DFT results

Crystal  Space group  Functional  Result
Sr₂PbSnO₆  P2₁/c  r2SCAN  mean separation ⟨d⟩ between strontium and its 8 closest neighbors 2.688 Å
CaSc₃  P6̄m2  AM05  formation energy from the elements 0.12 eV atom⁻¹